Calculated properties

Calculations on FeNi₅ (Cmmm) with r2SCAN meta-GGA yield a volume of 10.7 Å³/atom.
With HSE12, we obtain for MgPtGa (P6₃/mmc) a calculated band gap of 0.00 eV.